Computed values

| formula | space group | theory | remark | result |
|---|---|---|---|---|
| vertical CaI2/PtTe2 heterostructure of monolayers | - | HSE06 with r2SCAN's spin-orbit shift | - | theoretical bandgap of the bottom layer 0.646 eV; theoretical bandgap of the top layer 4.65 eV |
| MoSi2(001) deposited on YNiSb(100) | - | r2SCAN+rVV10 with HSE06 band edges | this method failed a lab check: a barrier's change between two metals on one substrate | n-type SBH 0.174 eV; p-type SBH 0.227 eV |
| film of CoPt(100) on Ga2Se3(010) | - | r2SCAN+rVV10 | - | shortest nearest-neighbor distance across the interface 2.41 Å; interface dipole barrier -0.193 eV |
| Sr-Mg-Sn compound SrMg5Sn2 | Immm | r2SCAN | - | formation enthalpy -0.3 eV per atom |